Computed values

compound, symmetry, system, method, remark, surface energy γ [J m⁻²]
Mg-Ir-Rh-In compound Mg3Ir2RhIn3, P-62m, "(10-10) slab, slab thickness = 19.9 Å", r2SCAN, -, 1.4
Ta-Co-Ni compound TaCo2Ni, I-4m2, "(1 0 0) slab, slab thickness = 9.0 Å", vdW-DF-cx, doubtful: it includes the strain energy of another functional's geometry, 3.4